DFT results

## Br1 Co2 P1 (space group P-6m2, #187)
PBE results
average electron speed at the Fermi level: 2.070 10⁵ m/s

## CaCu5-type LaNi5 (space group P6/mmm, #191), +1.6% biaxial strain in the (0001) plane
PBEsol results
magnetization M: 0.2 μB/atom

## MnS (manganese sulfide) (space group R-3m, #166), +0.8% biaxial strain in the (0001) plane
PBE results
magnetization M: 0.0 μB/atom

## B2 Ca1 O6 Pt1 (space group R-3, #148), +1% biaxial strain in the (10-10) plane
SevenNet-l3i5 (machine-learned potential) results
average volume per atom: 11 Å³/atom

## intermetallic Mn2AgAl (space group P4/mmm, #123), spins alternating (110) planes
LDA results
ρ: 7.628 g cm⁻³
mean NN distance: 2.608 Å

## CrMnAs2 (space group P-3m1)
PBE results
a-axis length: 3.668 Å
lattice constant c: 5.516 Å
ρ: 6.635 g cm⁻³
mean NN distance: 2.524 Å

## B3PAsSb (space group P3m1)
revPBE results
calculated band gap Eg: 0.6 eV

## intermetallic MnBi (space group P63/mmc, #194), at 4.5 GPa
PBEsol results
a-axis length: 4.137 Å
lattice constant c: 5.507 Å
ρ: 10.74 g cm⁻³
mean NN distance: 2.755 Å
shortest Bi–X distance (X in the first shell): 2.757 Å
distance from bismuth to the furthest atom in its first coordination sphere: 2.757 Å
expt.: MnBi (hexagonal, P63/mmc) at ambient pressure: density 8.8 g/cm³; MnBi (α (low-temperature phase), P63/mmc) at ambient pressure: a = 4.283, c = 6.11 Å (298 K)